DFT results

BaPb2S3 (P-3m1, no. 164) by GGA-PBEsol -> C33 80.01 GPa, C44 44.22 GPa, VRH Poisson's ratio 0.277, vL (polycrystal) 3.806 km s⁻¹, speed of sound (shear waves, polycrystal) 2.113 km s⁻¹, Debye temperature from elastic wave velocities 231.4 K
Hf2S2Se4Ti (P3m1, no. 156) by rVV10 -> C33 44.00 GPa, C44 11.07 GPa, VRH Poisson's ratio 0.239
Cl2HK3 (P-3m1, no. 164) by GGA-PBEsol -> C33 26.52 GPa, C44 12.55 GPa, VRH Poisson's ratio 0.259, vL (polycrystal) 3.906 km s⁻¹, speed of sound (shear waves, polycrystal) 2.227 km s⁻¹, Debye temperature from elastic wave velocities 243.0 K
GeMgO4Rb2 (I-4, no. 82) by optPBE-vdW -> C33 59.23 GPa, C44 28.02 GPa, highest Gamma-point phonon wavenumber of the calculated cell 754.7 1/cm, VRH Poisson's ratio 0.311, vL (polycrystal) 4.752 km s⁻¹, speed of sound (shear waves, polycrystal) 2.490 km s⁻¹